Calculated properties

Within MACE-MPA-0 (machine-learned potential), ordered SnSe$_{0.25}$S$_{0.25}$Te$_{0.5}$ (P2/m, No. 10) is found to have an average volume per atom of 29.5 Å³/atom. Within PET-MAD-S 1.6+D3(BJ) (machine-learned potential), In2GaAlAs4 (Pmm2) (on the lattice of In2GaAlSb4) is found to have a Voigt–Reuss–Hill shear modulus of 27.02 GPa, a modulus of elasticity (Hill average) of 57.41 GPa, a Poisson's ratio (Hill) of 0.062, a v$_{L}$ (polycrystal) of 3.745 km s⁻¹, a S-wave velocity of the polycrystalline material of 2.559 km s⁻¹ and an elastic Debye temperature θ$_{D}$ of 262.9 K. Ta$_{2}$WNbGe$_{8}$ (Pmmm, No. 47) was studied in MS2, where its DOS near E$_{F}$ (about ±0.4 eV) equals 0.278 states/eV per atom. ordered Hf$_{0.75}$Zr$_{0.25}$S$_{1.75}$Se$_{0.25}$ (Cm, No. 8) was studied in PET-OMat-S+D3(BJ) (machine-learned potential), where its ΔH$_{f}$ equals -1.65 eV per atom. NiPtCoMn (Pmm2, No. 25) ((100)-plane biaxial strain: +0.5%) was studied in DFT (PBEsol), where its total magnetic moment per atom equals 1.50 μB per atom. NaCl-type LiI (P = 1 GPa) was studied in DFT (PBE) (remark: doubtful), where its total (electronic + ionic) dielectric constant equals 15.2. In the lab, LiI (Fm-3m) at ambient pressure shows a static permittivity of 16.85. Within DFT (PBEsol), Sr3ZrSn2O9 (P4/mmm) is found to have an average volume per atom of 13.7 Å³/atom. ordered Na$_{0.5}$Li$_{0.5}$FeF$_{3}$ (Amm2, No. 38) (under uniaxial strain of +1% in the [001] direction) was studied in PET-OMat-S (machine-learned potential) (remark: doubtful: it relaxed to a cell whose proportions differ from the given one's by over 8%), where its average volume per atom equals 11.9 Å³/atom. TaZrSiGe (Pmm2, No. 25) was studied in DFT (PBE), where its ΔH$_{f}$ equals -0.33 eV per atom. Within DFT (PBEsol), NbW$_{2}$TiO$_{8}$ (Pmmm, No. 47) (under uniaxial strain of +1% in the [010] direction) is found to have a DOS near E$_{F}$ (about ±0.4 eV) of 0.476 states/eV per atom, a strain energy of 1.610 meV/atom and a uniaxial stress (tension positive) of 4.982 GPa. Within MACE-MPA-0 (machine-learned potential), ordered W$_{0.75}$Mo$_{0.25}$Si$_{2}$ (P2/m, No. 10) ((010)-plane biaxial strain: -3.6%) is found to have an average volume per atom of 12.8 Å³/atom. VTiHf$_{2}$O$_{8}$ (P2/m, No. 10) was studied in DFT (PBE), where its shortest O nearest-neighbour distance equals 1.908 Å and its maximum first-shell bond length around oxygen equals 2.118 Å.